According to SCAN+rVV10, LiO (lithium peroxide) (space group P4$_2$/mmc) has a near-Fermi-level density of states (DOS, window half-width ≈ 0.2 eV) of 0.100 states/eV per atom.